Computed values

Compound & Symmetry & Case & Method & Remark & Result & experimental value \\
\hline
Ce & P63/mmc & - & PBEsol+SOC & - & DOS near E$_F$ (about ±0.2 eV) 2.871 states/eV per atom; average v$_F$ 2.425 10⁵ m/s & - \\
NbMoPt$_6$ & P-6m2 & uniaxial [0001] strain of +2%, laterally clamped & r2SCAN meta-GGA & - & DOS near E$_F$ (about ±0.2 eV) 0.519 states/eV per atom; E$_{strain}$ 7.849 meV per atom; tension-positive uniaxial stress 8.040 GPa & - \\
SnSiGe$_2$ & P3m1 & ε_[11-20] = +3%, uniaxial & DFT (PBE) & - & DOS near E$_F$ (about ±0.2 eV) 0.057 states/eV per atom & - \\
Sn$_6$PAs$_3$ & R-3m & pressurized to 2 GPa & r2SCAN meta-GGA & doubtful & DOS near E$_F$ (about ±0.2 eV) 0.279 states/eV per atom & - \\
aluminum antimonide & Cmcm & - & r²SCAN+D3(BJ)+SOC & - & DOS near E$_F$ (about ±0.2 eV) 0.379 states/eV per atom & - \\
NbWCN & Pmm2 & +0.75% shear strain between [001] and [010] & rev-vdW-DF2 & - & DOS near E$_F$ (about ±0.2 eV) 0.116 states/eV per atom & - \\
L12 Fe$_3$Pt & Pm-3m & +1.2% (001) biaxial strain & WC & - & DOS near E$_F$ (about ±0.2 eV) 1.088 states/eV per atom; average v$_F$ 3.218 10⁵ m/s; spin polarisation in the vicinity of the Fermi level -53.41 %; highest spin moment of any atom 2.729 μ_B & unstrained Fe3Pt (ordered fcc, Pm-3m): ordered moment 2.7 μB (for Fe) \\
lithium iron(III) oxide & P6$_3$mc & +1.5% (0001) biaxial strain & DFT (PBE) & not the ground state; doubtful & DOS near E$_F$ (about ±0.2 eV) 0.525 states/eV per atom & - \\
titanium monofluoride & F-43m & pressurized to 10 GPa & DFT-LDA & - & DOS near E$_F$ (about ±0.2 eV) 1.354 states/eV per atom; average v$_F$ 2.267 10⁵ m/s; enthalpy relative to the P42/mmc phase 300.2 meV per atom & - \\
CaScGa$_8$ & C2/m & +1.5% [001]/[010] shear strain & DFT (PBEsol) & doubtful & DOS near E$_F$ (about ±0.2 eV) 0.410 states/eV per atom & - \\
molybdenum mononitride & P-62m & constrained to the TaN lattice & DFT-LDA & - & DOS near E$_F$ (about ±0.2 eV) 1.003 states/eV per atom & - \\
Ga$_2$AsSb & Pmm2 & constrained to the Al$_2$AsSb lattice & DFT (PBEsol) & - & DOS near E$_F$ (about ±0.2 eV) 0.373 states/eV per atom & - \\
Cu$_2$MnSnTe$_4$ & I-42m & - & optB86b-vdW & - & DOS near E$_F$ (about ±0.2 eV) 0.287 states/eV per atom; spin polarisation in the vicinity of the Fermi level 0.24 %; highest spin moment of any atom 3.892 μ_B & - \\
WMo & Cmmm & ε_[001] = +1.5%, uniaxial & LAK & - & DOS near E$_F$ (about ±0.2 eV) 0.442 states/eV per atom; average v$_F$ 8.225 10⁵ m/s; tension-positive uniaxial stress 5.189 GPa & - \\
AuGa$_3$ & Fm-3m & - & r²SCAN+SOC & - & DOS near E$_F$ (about ±0.2 eV) 0.302 states/eV per atom; average v$_F$ 11.19 10⁵ m/s & - \\
Sr2RuNbO6 & I4/m & - & DFT (PBEsol) & - & DOS near E$_F$ (about ±0.2 eV) 0.359 states/eV per atom; spin polarisation in the vicinity of the Fermi level -69.81 %; highest spin moment of any atom 0.696 μ_B & - \\
CoZnOS & P3m1 & -1.2% (0001) biaxial strain & DFT (PBEsol) & - & DOS near E$_F$ (about ±0.2 eV) 0.625 states/eV per atom; average v$_F$ 1.583 10⁵ m/s; spin polarisation in the vicinity of the Fermi level -79.40 %; highest spin moment of any atom 2.393 μ_B; E$_{strain}$ 2.084 meV per atom; avg. in-plane stress (+ = tension) -1.881 GPa & - \\
HfCrCN & P3m1 & on the lattice of HfMoCN & PW91 & doubtful & DOS near E$_F$ (about ±0.2 eV) 0.491 states/eV per atom; average v$_F$ 2.781 10⁵ m/s & - \\
CsCl-type cobalt monosilicide & Pm-3m & - & r2SCAN meta-GGA & - & DOS near E$_F$ (about ±0.2 eV) 0.335 states/eV per atom; average v$_F$ 3.455 10⁵ m/s; spin polarisation in the vicinity of the Fermi level -45.15 %; highest spin moment of any atom 0.952 μ_B & - \\
zinc silicon nitride & P-6m2 & pressurized to 12 GPa & r2SCAN meta-GGA & - & DOS near E$_F$ (about ±0.2 eV) 0.234 states/eV per atom; average v$_F$ 5.550 10⁵ m/s & - \\
AlCu & P63/mmc & - & DFT-LDA & - & DOS near E$_F$ (about ±0.2 eV) 0.429 states/eV per atom; average v$_F$ 9.517 10⁵ m/s & - \\
Co$_3$InN & Pm-3m & ε_[111] = -2%, uniaxial & RPBE & - & DOS near E$_F$ (about ±0.2 eV) 0.562 states/eV per atom; spin polarisation in the vicinity of the Fermi level -45.11 %; highest spin moment of any atom 0.999 μ_B; E$_{strain}$ 3.455 meV per atom; tension-positive uniaxial stress -4.671 GPa & - \\
Ce$_3$Ga & Pm-3m & pressurized to 1 GPa & DFT (PBE) & - & DOS near E$_F$ (about ±0.2 eV) 2.891 states/eV per atom; average v$_F$ 1.220 10⁵ m/s & - \\
trinickel silicide & Pm-3m & pressurized to 2.5 GPa & revPBE & doubtful & DOS near E$_F$ (about ±0.2 eV) 0.485 states/eV per atom & - \\